DFT results

| Formula | System | Functional | Remark | Result |
|---|---|---|---|---|
| amorphous In-Zn oxide (In:Zn = 1:5) | Zn atom (bonded to 4 O; 3.93 Å from the defect) at an O vacancy holding two H (charge 0; as two H on metals; the missing O was bonded to 1 In and 3 Zn; nearest metals Zn at 2.0 Å, Zn at 2.1 Å, In at 2.4 Å, Zn at 2.6 Å and Zn at 2.6 Å) | HSE06 on r²SCAN geometries | such values missed their lab check; a learned potential made the glass; the sign means little, as η is near 1 | ⁶⁷Zn C_Q 14.7 MHz |
| low-density non-crystalline InGaZnO₄ (mass density 4.75 g/cm³) | O atom (neighbours Zn at 1.85 Å (which has 3 O), Zn at 1.93 Å (4 O), In at 2.04 Å (4 O); 2.91 Å from the defect) at an O vacancy (charge 0; the missing O was bonded to 1 In and 1 Ga; nearest metals In at 1.6 Å, Ga at 1.6 Å, In at 3.2 Å, Zn at 3.6 Å and Ga at 3.8 Å) | LAK on r²SCAN geometries | such values missed their lab check; a learned potential made the glass | ¹⁷O C_Q 4.79 MHz; asymmetry ηQ of the quadrupole coupling tensor 0.27 |
| amorphous SiBCN with 8% H (modelled as Si28B24N54C8H10) | reaction Si-C + HBr → Si-Br + H-C of one molecule with one Si-C bond, at one 1.93 Å bond picked for a low transition state, with the attacked Si bonded to 3 N and 1 C, and the leaving C to 2 B and 2 Si at angles of 95°, 112° and 129° to the bond | r²SCAN+rVV10 | this method missed its lab check on reaction energies; the glass is a bond-switching model; this glass's gap and easiest reactions may be those of defects | ΔG of reaction at 25 °C, 1 bar per gas 0.23 eV; ΔG of reaction at 400 °C, 1 bar per gas 0.85 eV; ΔG of reaction at 900 °C, 1 bar per gas 1.65 eV |
| 4H-SiC(0001) with bilayer steps and an adsorbed H layer | reaction SiH2Cl2(g) + H* → SiH2Cl* + HCl(g) (exchange with a surface group; the two bonds swap partners) at a surface C atom at a step's edge, 2.62 nm² cell | transition-state theory on HSE06-D3(BJ)//r²SCAN+rVV10 | not checked against measurements | log10(rate/s⁻¹) per free site from the gas at 1 Torr, 1100 °C -7.1; log10(rate/s⁻¹) per free site from the gas at 1 Torr, 1350 °C -5.3; log10(rate/s⁻¹) per free site from the gas at 1 Torr, 1600 °C -4.0; lg(k/s⁻¹), adsorbed state → TS, at 1100 °C 1.5; lg(k/s⁻¹), adsorbed state → TS, at 1350 °C 3.3 |
| solid Al(C19H36N3)Cl2 (C19H36N3 has SMILES CC(C)N(C(=NC1CCCCC1)[N-]C1CCCCC1)C(C)C) | molecular crystal, space group C2/c, 2 formula units per primitive cell | rev-vdW-DF2 | - | average Al–Cl bond length 2.148 Å; average Al–N bond length 1.882 Å; minimum intermolecular C–H distance 2.74 Å; minimum intermolecular Cl–H distance 2.84 Å; min. intermol. H-H dist. 2.28 Å |
| the gas-phase dissociative electron attachment e⁻ + CFClI2 → CFI2⁻ + Cl | - | CCSD(T)//ωB97X-D3(BJ) | not checked against measurements | Eth (thermochemical, 0 K) 0.58 eV |
| reaction Ru(CH2CHCHCH2)(PhEt)* + O* → Ru(cyclo[C(CHCH3)CHCHCHCHCH])(CH2CHCHCH2)* + OH* on Ru(0001) | PhEt: ethylbenzene | rev-vdW-DF2 | the barrier may be too low, as DFT didn't follow the whole path | C-H bond length in the transition state (breaking bond) 1.50 Å; H–O distance in the transition state, forming bond 1.12 Å; abs(ν_imag) at the TS, rigid slab 567 cm-1; net atomic Bader charges summed over the adsorbate in the transition state -0.90 e; ZPE(TS) − ZPE(reactant state) -0.08 eV |
| aqueous-phase F⁻ attack that cleaves the Si–N bond of the SiN_x model cluster Si(OH)₃-N(SiH₃)₂ | 3 further explicit waters, etchant at 1 mol/L, an alternative to the lowest path found, associative path | DLPNO-CCSD(T)/CBS//B3LYP-D4 plus ωB97M-V/SMD solvation | this method missed its lab check; ωB97M-V's Si-N barriers are far below those from measured etch rates | Gibbs energy of activation at 25 °C taken as the largest increase from the reactants or any preceding minimum 93.4 kJ/mol |
| one W atom on free-standing pristine monolayer GaSe | - | HSE06+rVV10 on r²SCAN+rVV10 geometries | not checked against measurements; the top is a crossing of two electronic states | trans-sheet penetration energy barrier measured from the deepest adsorption or binding site 3.68 eV |
| surface reaction MoO₂Cl₂_ads → MoO₂Cl_ads + Cl_ads on Mo(110) with 23.2 × 10¹⁴ cm⁻² of preadsorbed B | 1.12 nm² cell | harmonic transition-state theory on RPBE//rev-vdW-DF2 | may be too fast, as any rise to the separated fragments isn't counted | log10 of the rate constant of the forward reaction in s⁻¹ at 200 °C 5.0; log10 of the rate constant of the forward reaction in s⁻¹ at 300 °C 6.3; log10 of the rate constant of the forward reaction in s⁻¹ at 400 °C 7.2; log10 of the probability of reaction per surface impingement from the gas at 300 °C -7.8 |
| one H2O molecule on free-standing pristine monolayer InSe | - | r²SCAN+rVV10 | bonds of the sheet break open | ΔZPVE at the translocation transition state (free gas as reference) 0.051 eV |
| the gas-phase reaction ZrCl3(O2CH) → ZrCl3 + O2CH | - | a collision-limit estimate on ωB97M(2)//PBE0-D3(BJ) | not checked against measurements | upper bound on log10(k∞/s⁻¹) at 200 °C -37.6; upper bound on log10(k∞/s⁻¹) at 300 °C -27.8; upper bound on log10(k∞/s⁻¹) at 400 °C -20.9 |